Compound	Space group	System	Method	Remark	Result
Sn₃Ge₃Si	Cm	In dopant on a Sn site (In_Sn) (site 5 of 6), sublattice concentration 1/18	r2SCAN+SOC	doubtful: it includes the strain energy of another functional's geometry	substitution energy -0.01 eV
HfCo₅	F4̄3m	Ni dopant on a Co site (Ni_Co) (16-fold site), sublattice concentration 1/20	HSE06 hybrid DFT	doubtful: it includes the strain energy of another functional's geometry	substitution energy -0.34 eV
ScTlGeCl6	-	(11-20) film, about 10 Å thick (on the ordered crystal's own axes), with F for the outermost Cl	N12-SX	-	computed band gap 4.23 eV
Ru7Ir3	P-6m2	-	PET-MAD-S 1.6 (machine-learned potential)	-	shear modulus (Hill average) 149.3 GPa; Young's modulus (Hill average) 377.2 GPa; elastic constant C11 483.9 GPa; elastic constant C12 151.9 GPa; elastic constant C13 143.5 GPa; elastic constant C33 542.8 GPa
NiIn₆	P4/mmm	Pb dopant on an In site (Pb_In) (site 3 of 3), sublattice concentration 1/24	BEEF-vdW	-	density of states within about 0.4 eV of the Fermi level 0.499 states/eV per atom
WMoS₃Te	R3m	-	HSE06 hybrid DFT	-	computed widest gap near the Fermi level 0.814 eV; computed gap between filled and empty levels 0.814 eV
barium cadmium pyrophosphate (BaCdP₂O₇)	P1̄	Lu dopant on a Ba site (Lu_Ba), sublattice concentration 1/4	r2SCAN meta-GGA	-	computed widest gap near the Fermi level 4.089 eV; computed gap between filled and empty levels 0.000 eV
ordered Sr₀.₅Ca₀.₅Bi₃	P4/mmm	-	GGA-PBEsol	doubtful	density of states within about 0.4 eV of the Fermi level 0.526 states/eV per atom